{"formula": "GaN(10-10), with one F on each top Ga and one H on each top N", "case": "C atom (in C3H9Si; bonded to 3 H and Si; one of 3 alike) of reacted SiMe3Cl (split into C3H9FSi (with F from the slab, with no bond to the surface) and Cl (on Ga)), surface coverage 1.01 nm⁻²", "xc": "HSE06 ΔSCF on r2SCAN+rVV10 geometries", "remark": "not checked against measurements; other products may be lower", "core-level C 1s binding-energy shift (relative to C bonded to 3 H and Si in gaseous SiMe3Cl) [eV]": -0.21}
{"formula": "N2O adsorbed on the clean m-HfO2(001) surface", "case": "molecularly adsorbed at 0.95 per nm²", "xc": "ωB97M-V//r2SCAN+rVV10", "remark": "the surface is metastable, as it has a lower form", "adsorption energy (negative if bound) [eV]": -0.85}
{"formula": "bromine-passivated Si(100)-2×1 surface with one bromine atom on each dimer atom", "case": "etch step (*Si)2(*SiBr)SiBr + H2O(g) → (*Si)2(*SiBr)Si(OH) + HBr(g) (H2O replacing Br), 1.18 nm² surface cell", "xc": "r2SCAN+rVV10", "remark": "the saddle covers only a later part of the step; the saddle may be that of another motion", "zero-point correction to the activation barrier (from the adsorbed state) [eV]": -0.07, "zero-point correction to the transition-state energy (relative to the separated reactants) [eV]": -0.01}
{"formula": "clean InAs(110) surface", "case": "etch step (*As)2(*AsBr)InBr → the surface without it + InBr(g) (InBr leaving; once the site has reacted with 1 Br2), 1.57 nm² surface cell", "xc": "r2SCAN+rVV10", "zero-point correction to the reaction energy (to the separated products) [eV]": -0.04}
{"formula": "Ir(C2H4)2Cp adsorbed on Ir(111) precovered with 5.6 NH per nm²", "case": "surface cell area 1.61 nm²", "xc": "rev-vdW-DF2", "remark": "the search may have missed a lower arrangement of the layer", "net Bader charge on the adsorbate [e]": 0.01, "work function change on adsorption [eV]": -0.05, "highest harmonic wavenumber of the adsorbate [cm-1]": 3158}
{"formula": "amorphous-phase La2O3", "case": "one He atom, solute at rest in its lowest-energy site in one amorphous cell, centred 2.68 Å from the nearest atom of the solute-free host, minimum solute–host separation r(He–O) = 2.75 Å", "xc": "r2SCAN+rVV10", "remark": "a learned potential made the glass", "Bader charge of He [e]": -0.04, "largest displacement of an atom of the glass [Å]": 0.08, "strain energy of the glass [eV]": 0.01}
{"formula": "3C-SiC", "sg": "F-43m", "case": "interstitial As, charge +1, 2 unpaired electrons", "xc": "r2SCAN + T-matrix", "remark": "not checked against measurements; the defect's scattering is probably a little low; a charged defect's resonance can depend on the cell's size; leaves out scattering by the defect's spin or reorientation", "lowest resonant phonon-scattering frequency (sharp or broad, from the scattering phase shifts) [THz]": 4.8}
{"formula": "α-cristobalite SiO2(101) surface with 4.9 single silanols/nm²", "case": "etch step (*O)2(*S)SiF + HF(g) + NH3(g) → (*O)2SiF2 + *SH + NH3(g) (HF breaking the Si-S back bond, with NH3 as the proton's relay; S in place of one of the site's O neighbours), 1.63 nm² surface cell", "xc": "rev-vdW-DF2//r2SCAN+rVV10", "remark": "r2SCAN+rVV10 missed its lab check on barriers", "transition-state energy (relative to the separated reactants) [eV]": -0.43, "reverse barrier (from the adsorbed products) [eV]": 0.27}
{"formula": "a-In–Ga–Zn–O with cation ratio In:Ga:Zn = 3:1:1", "case": "O atom (bonded to 2 In and 1 Ga; 2.95 Å from the defect) at an O vacancy holding one H (charge +1; as H on metal; the missing O was bonded to 2 In, 1 Ga and 1 Zn; nearest metals Ga at 1.7 Å, In at 2.2 Å, In at 2.3 Å, Zn at 2.7 Å and Ga at 3.2 Å)", "xc": "r²SCAN", "remark": "such values missed their lab check; a learned potential made the glass; includes a lasting rearrangement of the glass", "quadrupole coupling C_Q of ¹⁷O [MHz]": 5.03, "field-gradient asymmetry η": 0.13}
{"formula": "the second intermediate in the aqueous cleavage of the Ta-O bond of TaO(OH)2-OTaO(OH)2 (a cluster model of Ta2O5) by H3PO4", "case": "6 further explicit waters, etchant at 1 mol/L, a path on which the metal first binds the new group; at this point: with the bond whole and a new group other than water on the metal", "xc": "ωB97M-V/SMD//B3LYP-D4", "Ta-O Wiberg bond order (bond to the leaving group)": 0.48, "intrinsic atomic orbital charge on the central Ta [e]": 2.00, "intrinsic atomic orbital charge on the leaving O [e]": -0.80}
{"formula": "H2O(ads) → OH(ads) + H(ads) on WSi2(112) (tetragonal, Si termination, O precoverage 14.5 nm⁻²)", "case": "surface cell area 1.24 nm²", "xc": "harmonic transition-state theory on rev-vdW-DF2", "remark": "this method missed its lab check on clean surfaces' barriers; the surface itself rearranges; the layer rearranges into a lower form than its reference; the layer rearranges into a higher form than its reference, and a lower one may exist; the layer has a lower arrangement that the search missed; may include a further rebuilding of the surface; only an estimate, as no saddle converged", "log10 of the backward rate constant in s⁻¹ (300 °C, per site at unit coverages)": -7.9}
{"formula": "interstitial O near the a-Al2O3/a-In3GaZn2O8 interface", "case": "1.5 Å inside a-Al2O3 from interface 2, coordinated by 2 O (q = +2) or by 2 Al and 1 Ga (q = -2)", "xc": "HSE", "remark": "one site in one model; the glass itself may hold the carrier; not converged with the cell's size; its depth differs with its charge; this method missed its lab check; includes rebonding", "mass-weighted displacement ΔQ between the charge states (+2/+1) [amu^½ Å]": 8.9}
{"formula": "otherwise H-terminated diamond (110) surface", "case": "reaction H(g) + CH3* → CH2* + H2(g) (abstraction by a radical) at a surface C atom, next to an H-covered C atom, in-plane cell area 1.07 nm²", "xc": "ωB97M-V//r2SCAN+rVV10", "remark": "not checked against measurements", "adsorption energy before reaction (negative if bound) [eV]": 0.06, "reaction energy (from the separated reactants to the separated products) [eV]": -0.38, "reaction energy (from the separated reactants to the adsorbed products, before desorption) [eV]": -0.45, "desorption energy of the gaseous product [eV]": 0.07}
{"formula": "perovskite CaTiO3 with 1 Zn for Ti and 2 La for Ca in 8 formula units", "case": "lowest arrangement found, stress-free, space group P1, pseudocubic axes a ≤ b ≤ c", "xc": "GGA-PBEsol", "remark": "not checked against measurements; the perovskite cell's tilts and polarity may come from its cation order", "mean bond angle at the anions that join octahedra [degrees]": 153.8, "largest deviation of a cell angle from 90° [degrees]": 0.9}
{"formula": "bare Mo(110)", "case": "ordered monolayer of the phosphonic acid C11H26NO3P (R-PO(OH)2 → RPO3H* + ½ H2, R = 11-aminoundecyl), 3.58 molecules per nm², 1 per cell", "xc": "rev-vdW-DF2", "remark": "not checked against measurements", "reaction energy per molecule (from the uncoated surface and the gas, negative if favourable) [eV]": -3.61, "reaction energy per area (from the uncoated surface and the gas, negative if favourable) [eV/nm²]": -12.9, "work function of the uncoated surface [eV]": 4.86}
{"formula": "the reaction H2O* + O* → 2 OH* on Al/Rh-terminated RhAl(110) precovered with 6.9 Al(CH3) per nm²", "case": "1.01 nm² cell", "xc": "r2SCAN+rVV10//rev-vdW-DF2", "remark": "the same calculation in rev-vdW-DF2 missed its lab check on clean surfaces' barriers; the surface itself rearranges; the layer rearranges into a higher form than its reference, and a lower one may exist; an adsorbed state may be short-lived", "reverse activation barrier from the separately adsorbed products [eV]": 1.01}
{"formula": "the gas-phase dissociative ionization e⁻ + Sn(NMe2)2 → Sn(NMe2) + NMe2⁺ (rearranged) + 2 e⁻", "xc": "CCSD(T)//ωB97X-D3(BJ)", "remark": "not checked against measurements", "thermochemical threshold energy at 0 K [eV]": 8.35}
{"formula": "uncharged 180° domain wall in an SnS-type monolayer of PbSnS2 (Sn and S above, Pb and S below)", "case": "started on a row with a lower metal, two walls per 10 cells", "xc": "GGA-PBEsol", "remark": "not checked against measurements; the walls overlap; the wall may be at a saddle, and functionals differ widely", "wall energy (negative if stripes are preferred) [meV/Å]": 3.11, "peak polar displacement between the walls as a share of the uniform layer's": 0.77}
{"formula": "amorphous oxide of In and Zn in the atomic ratio 1:2", "case": "O atom (bonded to 2 In and 2 Zn at 2.04 to 2.15 Å), pristine structure from quench run 3", "xc": "LAK on r2SCAN geometries", "remark": "such values missed their lab check; a learned potential made the glass", "quadrupole coupling C_Q of ¹⁷O [MHz]": 1.52}
{"formula": "reaction Rh(cod)(Cp)* → Rh(cyclo[CCH2CH2CHCHCH2CH2CH])(Cp)* + H* on Rh(211) precovered with 7.9 O per nm²", "case": "1.78 nm² cell, cod: 1,5-cyclooctadiene", "xc": "rev-vdW-DF2", "remark": "the barrier may be too high, as the path starts above the reactants' lowest state; the layer rearranges into a higher form than its reference, and a lower one may exist", "C-H distance in the transition state (breaking bond) [Å]": 1.58, "magnitude of the transition state's imaginary frequency (rigid slab) [cm-1]": 640, "net Bader charge on the adsorbate in the transition state [e]": 0.38, "zero-point correction to the forward barrier [eV]": -0.16}
{"formula": "amorphous In-Ga oxide (In:Ga = 1:1)", "case": "In atom (bonded to 6 O; 2.82 Å from the defect) at interstitial H (charge +1; as a hydroxyl; nearest metals In at 2.5 Å, Ga at 2.7 Å, In at 2.7 Å, In at 2.8 Å and Ga at 2.9 Å)", "xc": "r²SCAN", "remark": "such values missed their lab check, which had only other elements; a learned potential made the glass", "quadrupole coupling C_Q of ¹¹⁵In [MHz]": 137, "field-gradient asymmetry η": 0.64}
{"formula": "Al(Me-amd)(CH3)2 adsorbed on Cu(111)", "case": "Me-amd: N,N'-dimethylacetamidinate", "xc": "r2SCAN+rVV10//rev-vdW-DF2", "remark": "the same calculation in rev-vdW-DF2 missed its lab check on binding energies", "harmonic free energy of adsorption at 10 Pa (200 °C) [eV]": 0.20}
{"formula": "corundum (Al2O3)", "case": "molybdenum interstitial (Mo_i), charge +1, spin 1/2, about Ci symmetry, nucleus: Mo with 6 O at 2.12 to 2.14 Å and 2 Al at 2.26 Å, part of the defect and with the most spin", "xc": "PBEsol on HSE06 geometries", "remark": "not checked against measurements", "quadrupole coupling eQVzz/h of ⁹⁵Mo [MHz]": -6.23}
{"formula": "the reaction Co(EtCp)2* → Co(cyclo[C(CHCH3)CHCHCHCH])(EtCp)* + H* on Co(0001)", "xc": "harmonic transition-state theory on r2SCAN+rVV10//rev-vdW-DF2", "remark": "the same calculation in rev-vdW-DF2 missed its lab check on barriers; its magnetic state may differ from rev-vdW-DF2's; an adsorbate's ring lies on the surface, and has nearly left its metal", "log10 of the backward rate constant in s⁻¹ (300 °C, per site at unit coverages)": -0.7}
{"formula": "amorphous-phase La2Si2O7", "case": "reaction Si-O + NH3 → Si-NH2 + H-O of one molecule with one Si-O bond, breaking one 1.64 Å bond picked to give a low-energy product, where the target Si has 4 bonds to O and the outgoing O has 1 to Si and 2 to La, the breaking one meeting the others at 86° and 165°", "xc": "r2SCAN+rVV10", "remark": "this method missed its lab check on reaction energies; a learned potential made the glass; other bonds change too; the search is unsure in glasses with a metal", "reaction energy (from the free gas and the empty glass, negative if favourable) [eV]": -0.31}
{"formula": "vacuum-separated Hf0.5Zr0.5O2 (-111) slab containing 8 cation layers and constructed from the monoclinic structure (space group P21/c)", "case": "Hf and Zr alternating plane by plane, 4 surface O swapped for 2 F apiece on each side of a cell of area 44 Å²", "xc": "r2SCAN+rVV10", "remark": "the same calculation in HSE06 missed its lab check; the k-mesh can miss a band edge", "ionisation energy (from the bulk band edge, mean of both faces) [eV]": 9.59}
{"formula": "amorphous In-Ga-Zn oxide (In:Ga:Zn = 2:3:1)", "case": "O atom (neighbours Ga at 1.87 Å (which has 4 O), In at 2.10 Å (4 O), In at 2.25 Å (6 O); 3.1 Å from the defect) at an O vacancy with one H 3.3 Å away (charge 0; as H on metal; the missing O was bonded to 2 In, 1 Ga and 1 Zn; the metals nearest to the vacant site are In at 1.9 Å, In at 2.0 Å, In at 2.6 Å, In at 2.8 Å and Ga at 3.4 Å)", "xc": "LAK on r2SCAN geometries", "remark": "not checked against measurements; a learned potential made the glass; this form is never the stable one in HSE06", "isotropic ¹⁷O hyperfine coupling [MHz]": -76.0, "principal ¹⁷O hyperfine value (smallest in size) [MHz]": -60.0, "principal ¹⁷O hyperfine value (middle in size) [MHz]": -60.0, "principal ¹⁷O hyperfine value (largest in size) [MHz]": -108}
{"formula": "polar Pca2₁ phase of Hf0.75Zr0.25O2 with 6.25 cat.% Si", "case": "σ = 0, Hf23Zr7Si2O64 SQS (one configuration), monodomain, direction 1 = longest axis, direction 3 = +P defined from the fluorite structure", "xc": "HSE", "remark": "not checked against measurements", "piezoelectric constant d33,f of a clamped film (along c) [pm/V]": -8.04}
{"formula": "Ti on Hf's site near the interface of amorphous HfO2 on amorphous InGaZn4O7", "case": "0.7 Å into the amorphous HfO2 from interface 1, at a site bonded to 5 O", "xc": "r²SCAN", "remark": "one site in one model; shallow levels aren't counted", "stable charge across the gap of amorphous InGaZn4O7 [e]": 0.00}
{"formula": "m-ZrO2", "case": "yttrium-germanium pair (YZr–GeZr), charge 0, spin 1/2, about C1 symmetry, nucleus: O with 3 Zr at 2.06 to 2.15 Å, 2.76 Å from the atom with the most spin", "xc": "HSE", "remark": "a lower, rearranged state exists", "isotropic ¹⁷O hyperfine coupling a [MHz]": -3.31, "axial ¹⁷O hyperfine coupling b (A∥ = a + 2b) [MHz]": -3.00, "quadrupole coupling eQVzz/h of ¹⁷O [MHz]": -0.60, "field-gradient asymmetry η": 0.51, "net spin on the atom (in its Voronoi cell) [electrons]": 0.016, "net s spin on the atom (in its PAW sphere) [electrons]": 0.001}
{"formula": "HCl(ads) → Cl(ads) + H(ads) on RuAl(100) (Al termination) with 5.6 Cl nm⁻² preadsorbed", "case": "surface cell area 1.07 nm²", "xc": "optB88-vdW//rev-vdW-DF2", "remark": "the same calculation in rev-vdW-DF2 missed its lab check on clean surfaces' barriers; the search may have missed a lower arrangement of the layer; it binds differently on the clean surface; the clean surface's value is doubtful", "energy of the transition state less that on the clean surface, both relative to the gas [eV]": -0.20}
{"formula": "TaF5 adsorbed on the C2H5-precovered Al-terminated Al3Ta(110) surface (5.0 C2H5/nm²)", "case": "surface cell area 1.4 nm²", "xc": "rev-vdW-DF2", "remark": "the layer rearranges into a higher form than its reference, and a lower one may exist", "shortest bond from adsorbate Ta to surface Ta [Å]": 2.79, "shortest bond from adsorbate Ta to surface Al [Å]": 3.04, "shortest bond from adsorbate F to surface Al [Å]": 1.80, "longest Ta-F bond length within the adsorbate [Å]": 2.18}